1. GaYS2 in R-3m, rhombohedral: r2SCAN, of the electrons alone, at long wavelengths linear birefringence 0.141, refractive index 2.747
2. MgTe3 in Im-3m, cubic: r2SCAN, from the optical spectrum Drude plasma frequency 8.06 eV